DFT results

## N₂H₄(ads) → 2 NH₂(ads) on Ru(0001) with 5.9 preadsorbed O atoms per nm², 1.02 nm² surface supercell
RPBE//rev-vdW-DF2 results
remark: any barrier to entering the layer is left out
transition-state energy referenced to the vapor-phase reactant: -0.46 eV

## amorphous InGaZnO_x (In/Ga/Zn molar ratio 1/3/6), Ga atom (bonded to 4 O at 1.81 to 1.94 Å), melt-quench model no. 6, without defects
LAK on r2SCAN geometries results
remark: such values missed their lab check; a learned potential made the glass
nuclear quadrupole coupling constant C_Q of ⁷¹Ga: 18.7 MHz

## amorphous In-Ga-Zn oxide (In:Ga:Zn = 1:4:1), O atom (neighbours Ga at 1.79 Å (which has 4 O), Ga at 1.88 Å (5 O), Ga at 2.21 Å (5 O); 3.57 Å from the defect) at an O vacancy (charge +2; the missing O was bonded to 1 In, 2 Ga and 1 Zn; nearest metals In at 2.4 Å, Ga at 2.5 Å, Zn at 2.7 Å, Ga at 2.8 Å and Zn at 3.2 Å)
LAK ΔSCF on r2SCAN geometries results
remark: not checked against measurements; a learned potential made the glass; includes a lasting rearrangement of the glass; without the cell's charged background, about 0.2 eV higher per unit of positive charge
O 1s XPS binding energy shift vs. the mean over O atoms in the defect-free film: -0.43 eV

## Si(111), with one OH on each top Si atom, band of the Si-O stretch of O bonded to Hf and Si (mixed with the bend of OH bonded to Si; one mode per cell) at the reacting site after the step O-H* + HfCl4 → O-HfCl3* + HCl, 1.2 nm² cell
GGA-PBEsol results
remark: an idealized termination; the product may have lower forms
harm. freq.: 913 cm^-1

## glassy Nb2O5, reaction Nb-O + CH3OH → Nb-OCH3 + H-O of one molecule with one Nb-O bond, single site chosen for a low-energy product: bond length 1.8 Å, Nb under attack with 5 O neighbors, departing O with 2 Nb neighbors and a bond angle of 142°
rev-vdW-DF2 on r2SCAN+rVV10 geometries results
remark: barely checked against measurements; a learned potential made the glass; other bonds change too; probably about 0.2 eV too low, to judge by coupled cluster on molecules; the search is unsure in glasses with a metal; the attacked bond doesn't fully break
ΔE‡ (relative to the separated gas molecule and glass): 0.44 eV
barrier height from the molecule's lowest-energy configuration adjacent to the bond: 0.85 eV

## undercoordinated C atom with three Si neighbours near the interface of 4H-SiC/SiO2 on the polar faces of the 4H-SiC, 0.8 Å into the 4H-SiC from interface 2, the C face, (000-1), of 4H-SiC against SiO2, total charge 0, reaction: C• + NH3 → C-NH2 + H
r2SCAN+rVV10 results
remark: one path at one site in one model; not checked against measurements
initial-state energy, EIS, with the lone neutral dangling bond and NH3 in the gas phase as the energy zero: 0.54 eV
ETS relative to neutral DB + NH3(g): 2.38 eV
final-state energy on the reaction path, measured from the unreacted neutral dangling bond and isolated NH3: 1.67 eV

## MoSi2N4 homobilayer, layers parallel, in the stacking midway between AbBcBbA BcCaCcB and AbBcBbA CaAbAaC, compressed along the stacking direction at 2 GPa, stacking written bottom first, anions in caps
r2SCAN+rVV10 results
remark: not checked against measurements
energy (enthalpy) relative to AbBcBbA BcCaCcB stacking: 19.39 meV per unit cell
d_int (distance between the layers' facing atomic planes): 2.916 angstrom

## amorphous In-Ga oxide (In:Ga = 1:2), O atom (bonded to 3 Ga at 1.84 to 2.01 Å), defect-free, quenched sample 4
LAK on r2SCAN geometries results
remark: such values missed their lab check; a learned potential made the glass
C_Q (e²qQ/h) of ¹⁷O: 4.91 MHz

## short-circuited Ir/KNbO3/Ir heterostructure (tetragonal P4mm film, all layers (001)-oriented), 16 cation planes thick, ending in NbO2 below and KO above, fcc Ir strained to fit the film, abrupt single-domain model, polarized toward the top interface, planes counted from the interface that the polarization points away from
r2SCAN+rVV10 results
remark: not checked against measurements
average Bader charge of the cations in cation plane 7: 2.85 e
average Bader charge of the cations in cation plane 8: 0.83 e
average Bader charge of the cations in cation plane 9: 2.85 e
average Bader charge of the cations in cation plane 10: 0.83 e
average Bader charge of the cations in cation plane 11: 2.85 e
average Bader charge of the cations in cation plane 12: 0.83 e

## ZnGaInO4 in P2/m, nearest-neighbor Si_Ga–V_Ga pair, ordered cations, spin moment of 1 μB in the -1 charge state and 0 μB in the -2 charge state, with the -1 state in a metastable geometry
DD-r2SCAN results
remark: one charge is never the lowest (negative U); such barriers missed their lab check, and real ones can be far lower
classical barrier for electron capture at charge state -1 (configuration-coordinate diagram): 0.10 eV
Marcus activation energy for electron capture by the defect in charge state -1: 0.17 eV
Marcus hole-capture barrier, q = -2: 0.15 eV

## rhombohedral AlLaO3, chromium diffusing interstitially, path: the lowest for long-range travel, charge +2
GGA-PBEsol results
remark: rough, as the host's stress is far from linear; a rival form or path lies close; the supercell may bias an open shell's anisotropy; not checked against measurements
∂Em/∂ε_biax in the (001) plane, tensile strain positive: -252 meV/%
(∂Em/∂ε)_min over orientations, uniaxial stress along [100], tension positive: -375 meV/%
largest (most positive) strain coefficient of the migration energy among orientations, under uniaxial tension along [100]: 139 meV/%

## InP, nearest-neighbor C_P–P_In pair, minimum-energy configuration at every charge state
HSE results
change in defect formation energy at -1.5% volumetric strain under hydrostatic deformation, charge state 0: -245 meV
change in defect formation energy at +1.5% volumetric strain under hydrostatic deformation, charge state 0: 231 meV
formation energy relative to the unstrained crystal at -2% biaxial strain in the (001) plane, most stable orientation, defect charge 0: -343 meV
formation energy relative to the unstrained crystal at +2% biaxial strain in the (001) plane, most stable orientation, defect charge 0: 231 meV
strain-induced shift in formation energy for the lowest-energy defect orientation, uniaxial stress along [110], -1% strain, q = 0: -109 meV
strain-induced shift in formation energy for the lowest-energy defect orientation, uniaxial stress along [110], +1% strain, q = 0: 36 meV

## 4H-SiC, nearest-neighbor Al_Si–B_C pair, 4H polytype, charge -1, spin 1/2, on the hexagonal site of Si and the quasi-cubic site of C, about Cs symmetry, nucleus: C with 4 Si at 1.88 to 1.90 Å, 2.99 Å from the atom with the most spin
PBEsol on HSE06 geometries results
¹³C Fermi contact term a: 11.2 MHz
b(¹³C) (where A∥ = a + 2b): 4.13 MHz
spin density integrated over the atom's Voronoi cell: 0.040 electrons

## an N vacancy near the interface of Al2SiO5 on GaN(0001), 1.5 Å into the GaN from interface 1, the Ga face, (0001), of GaN against Al2SiO5, at a site bonded to 4 Ga
HSE results
remark: one site in one model
net spin magnetic moment in charge state -1: 0.00 Bohr magnetons
d_min(Ga–Ga) across the vacancy, q = -1: 2.59 angstrom

## zinc-blende AlAs in F-43m, O on As's site next to a vacancy of Al, charge -2, C3v symmetry, local vibrational mode: the 2nd highest of 4
r²SCAN results
remark: may lie within the host's longitudinal optical band
harm. freq.: 410 cm^-1
harmonic wavenumber for a supercell of 64 lattice sites with single-k-point sampling: 410 cm^-1

## amorphous oxide of In and Zn in the atomic ratio 1:3, 17 O atoms (those within 4 Å of the defect) at an O vacancy with one H 2.5 Å away (charge -1; as H on metal; the missing O was bonded to 1 In and 3 Zn; the metals nearest to the vacant site are Zn at 1.5 Å, Zn at 1.7 Å, In at 2.1 Å, Zn at 2.1 Å and Zn at 3.1 Å)
r²SCAN results
remark: not checked against measurements; a learned potential made the glass; it may ionize in a larger cell; metals trap two of the electrons, and in HSE06 such forms are almost never as stable as charge +1; without the cell's charged background, about 0.2 eV higher per unit of positive charge
initial-state ⟨EB(defect) − EB(no defect)⟩ for the O 1s level of the same atoms: 0.01 eV

## [Zr(C3H3O4)(OH)(H2O)4]²⁺(aq), pentagonal bipyramidal, singlet, ligand bound by 2 carboxyl O, protonated at carboxyl O; ligand, in any protonation state: malonate
ωB97M-V/SMD//B3LYP-D4 with 12 explicit outer waters results
total intrinsic atomic orbital (IAO) charge on the outer waters: 0.72 e

## arsenic atom replacing tungsten in a free-standing 2H-WS2 monolayer
HSE results
stable charge state, max.: 1 e
lower end of the range of stable charges: -1 e

## P-doped amorphous SiO2 (PSG) with eight Si atoms for every P atom (simulation cell Si32P4O74), reaction Si-O + CH3OH → Si-OCH3 + H-O of one molecule with one Si-O bond, single typical site: bond length 1.61 Å, Si under attack with 4 O neighbors, departing O with 2 Si neighbors and a bond angle of 162°
PBE0-D3(BJ) on r2SCAN+rVV10 geometries results
remark: barely checked against measurements; the glass is a bond-switching model; probably about 0.2 eV too low, to judge by coupled cluster on molecules
ΔE‡ (relative to the separated gas molecule and glass): 1.71 eV
barrier height from the molecule's lowest-energy configuration adjacent to the bond: 2.12 eV

## *CH3CH2I → *C2H5 + *I on Ir(111) predosed with fluorine to 11.6 atoms nm⁻², slab area 1.03 × 10⁻¹⁴ cm² per cell
r2SCAN+rVV10//rev-vdW-DF2 results
remark: the same calculation in rev-vdW-DF2 missed its lab check on clean surfaces' barriers; any barrier to entering the layer is left out
transition-state energy referenced to the vapor-phase reactant: -2.30 eV

## glassy GeSe, reaction Ge-Se + H2 → Ge-H + H-Se of one molecule with one Ge-Se bond, single representative bond, d(Ge–Se) = 2.38 Å, ∠Ge–Se–Ge = 105°, attacked Ge bonded to 2 Se + 2 Ge, leaving Se to 2 Ge
PBE0-D3(BJ) on r2SCAN+rVV10 geometries results
remark: not checked against measurements; a learned potential made the glass
insertion energy of the intact molecule from the gas phase to a site beside the bond in the empty glass: 0.53 eV

## ordered Hf0.5Zr0.5O2 in Pc, point defect Sc_Hf, N↑ − N↓ equivalent to 2 μB at q = +1 and 1 μB at q = 0
r²SCAN results
remark: the same atoms are lower as another defect; one charge would lose its carrier to a band; from an extrapolated curve; such values missed their lab check
energy released on relaxing charge state +1 from the equilibrium geometry of charge state 0 to its own: 0.66 eV
Huang–Rhys factor on the q = +1 potential energy surface, starting from the q = 0 structure: 18

## amorphous SiO2 on amorphous InGaZnO4, added W atom (bonded to 6 O at 1.82 to 2.49 Å; 6.0 Å into the amorphous InGaZnO4 from the interface) at W on Ga's site with added H (charge +3; spin moment 1 μB; 6.8 Å into the amorphous InGaZnO4 from the interface) in a stack
HSE results
remark: one small model of the interface; includes a wider rearrangement of the stack; an unsure alignment
net charge on W from ground-state IAO population analysis: 1.82 e

## hydroxylated m-ZrO2(001) slab with 7.5 bridge-bonded OH per nm² of surface, surface Zr atom (bonded to 6 O, and to O of the adsorbate; 1.1 Å below the adsorbate-free surface's top heavy atom) beside reacted acetic acid (split into C2H3O2 (on Zr) and H (on O)), coverage 0.93 × 10¹⁴ cm⁻²
r2SCAN ΔSCF on r2SCAN+rVV10 geometries results
remark: its lab check passed, but had no case like this; its calibration, in a metal, may not carry over; other products may be lower; less sure for a transition metal in a compound
Zr 3d5/2 binding energy (referenced to the vacuum level of the adsorbate-free surface, calibrated to one measured line): 186.96 eV